(10-10)-oriented wurtzite ZnS surface (P6_3mc), 9.8-Å-thick slab; HSE06@PBE; conduction band minimum below the vacuum level 3.3 eV; vs experimental value: ZnS (zincblende, F-43m): electron affinity 3.9 eV
SbI3Cl3F5 (P1); PBE+D3(BJ) (remark: doubtful: the cell and its end members may not have kept one structure); ΔH_mix relative to SbI3Cl8 (P-1) and SbI3F8 (P-1) 48.10 meV per atom
(110)-oriented CdIn surface (P4/nmm), 8.9-Å-thick slab; PBEsol; work function 4.1 eV
BaMgGe, (100) thin film, around 12 angstroms thick, outermost magnesium swapped out for indium; HSE06 (remark: doubtful: this k-mesh is coarse for a metal); work function 3.3 eV
(10-10)-oriented lonsdaleite Si surface, H-terminated 9.9 Å slab; HSE06@PBE; conduction band minimum below the vacuum level 3.5 eV
(110)-oriented B2 KI surface, 6.1-Å-thick slab; PBE+D4 (remark: doubtful: it includes the strain energy of another functional's geometry); surface formation energy 0.2 J m⁻²; vs experimental value: KI (Fm-3m): surface energy 0.139 J/m² ((001) face, extrapolated to 0 K, cleavage or contact angle)
(001)-oriented alpha-SrSi2 surface, 8.1-Å-thick slab; revPBE (remark: doubtful: it includes the strain energy of another functional's geometry); surface formation energy 0.8 J m⁻²
(001)-oriented ordered Zr0.5Ti0.5O2 surface (I4_1/a), 5.2-Å-thick slab; PBEsol; conduction band minimum below the vacuum level 4.2 eV
SnPbSi2Ge4 (I-4); PET-OMAD-S (machine-learned potential); compression modulus 59 GPa
Sc4AlInN6 (C2/m), point defect Cd_Sc (site 1 of 2), 1 out of 8; PBEsol (remark: doubtful: a missing or small moment may come from starting with too little spin, or none); calculated maximum gap around the Fermi energy 1.169 eV; calculated E_LUMO − E_HOMO 0.000 eV
tetragonal SiS2 (I-42d), (110) surface, 13.6 Å film; PET-MAD-S 1.6 (machine-learned potential); surface formation energy 0.7 J m⁻²
(100)-oriented K2PbPCl surface (Cmmm), 9.8-Å-thick slab; LDA; surface formation energy 0.2 J m⁻²